First-principles data

NiAgAl2(110) (space group P4/mmm, #123), 10.2 Å film by LDA (remark: doubtful) → density of states N(E) averaged over approximately E_F ± 0.2 eV 0.335 states/eV per atom
Sn3Si5C6Ge2 (space group P1, #1), B on the C site (site 4 of 6), 1 in 12 by HSE → density of states N(E) averaged over approximately E_F ± 0.4 eV 0.024 states/eV per atom
Ba2Pd4Sn3Bi (space group P-4m2, #115), Cd on the Sn site (4-fold site), 1 in 9 by GGA-PBEsol → density of states N(E) averaged over approximately E_F ± 0.4 eV 0.530 states/eV per atom
K3Ir2O6 (space group R-3, #148), Ba on the K site, 1 in 12 by LDA (remark: doubtful: a missing or small moment may come from starting with too little spin, or none) → net spin magnetic moment per cell 0.000 μB, largest local magnetic moment (spin contribution) 0.000 μB
LiScC2O6 (space group R-3, #148), B on the C site, 1 in 8 by HSE → lattice parameter a 4.737 Å, lattice parameter c 15.52 Å, average bond length at the dopant site (3 nearest neighbors) 1.349 Å, change in average atomic volume 0.824 %
paramontroseite VO2 (space group Pnma), Hf substituting for V, 1 in 8 by r²SCAN (remark: doubtful: the cells may differ in a second way, such as a distortion that only some of them made, so their differences needn't come from the stated change) → density of states N(E) averaged over approximately E_F ± 0.4 eV 0.375 states/eV per atom, largest local magnetic moment (spin contribution) 1.113 μB
full-Heusler MnCu2In(110), 4.3 Å film by AM05 → work function φ 4.19 eV
TiSi2-type titanium digermanide(010), 8.5 Å film by LDA → work function φ 4.51 eV
MnFe4(001) (space group Fmmm, #69), 9.9 Å film by GGA-PBEsol → surface energy 2.90 J/m^2
RhPt8Al2(001) (space group C2/m, #12), 5.9 Å film by HSEsol (remark: doubtful: it includes the strain energy of another functional's geometry) → surface energy 2.02 J/m^2
Yb2RuH6 (space group Fm-3m, #225), neutral He interstitial defect, 36-atom cell, from the pure elements by SCAN+rVV10 (remark: doubtful: it includes the strain energy of another functional's geometry) → E_f 1.00 eV
Ti5In(10-10) (space group P-62m, #189), 13.1 Å film by r²SCAN → mean NN distance 2.799 Å, geometric slab thickness excluding atomic radii 11.49 Å, closest atom–atom distance 2.718 Å
CuMnZrS4 (space group Imma, #74) by LDA → density of states N(E) averaged over approximately E_F ± 0.4 eV 0.346 states/eV per atom, DOS spin polarization near E_F 57.89 %, largest local magnetic moment (spin contribution) 3.972 μB
NdAlH6 (space group R-3m, #166) by PBEsol+SOC → largest local magnetic moment (spin contribution) 2.813 μB, maximum magnitude of the site-projected orbital moment 2.608 μB
Sr2MgPt2Sn3 (space group Cm), Bi substituting for Sn (site 3 of 3), 1 in 12 by r²SCAN → density of states N(E) averaged over approximately E_F ± 0.4 eV 0.360 states/eV per atom
LaPd4Zn8 (space group C2/m, #12), Cd on the Zn site (14-fold site), 1 in 16 by TM (remark: doubtful: it includes the strain energy of another functional's geometry) → substitution energy 0.13 eV
PdPt3Ge2 (space group Pmc21) by r2SCAN+rVV10 → E_form -0.43 eV/atom
BaScAuTe3(110) (space group P21/m, #11), 11.5 Å film by HSEsol (remark: doubtful: it includes the strain energy of another functional's geometry) → surface energy 0.42 J/m^2
Rh5AuIn4 (space group P4/mmm), neutral Rh-on-Au antisite, 40-atom cell by N12 → density of states N(E) averaged over approximately E_F ± 0.4 eV 0.648 states/eV per atom
Cd3SSeTe (space group Imm2), (100) surface, 8.7 Å film by r²SCAN → calculated min. direct gap 1.569 eV
Bi4SeS2Te3 (space group Pm) by rev-vdW-DF2 (remark: doubtful: the gap is so narrow that the bands may be inverted) → effective mass of electrons 0.15 m_0
Mo5CuAl2 (space group P-4m2, #115), neutral Cu-site vacancy, 32-atom cell by r²SCAN → average displacement of first-nearest-neighbor atoms away from the defect site -0.013 Å, maximum displacement of a host atom from its unrelaxed position 0.140 Å
Au2Ag3Zn6, (001) surface slab, about 10 Å thick (on the ordered crystal's own axes), with Hg for the outermost Au by LDA → work function φ 4.71 eV
Ca3Mg4Ge4 (space group C2/m, #12), Al on the Ge site (6-fold site), 1 in 12 by r²SCAN → lattice parameter a 8.637 Å, b lattice parameter 14.99 Å, lattice parameter c 4.496 Å, average bond length at the dopant site (6 nearest neighbors) 2.790 Å, change in average atomic volume 1.047 %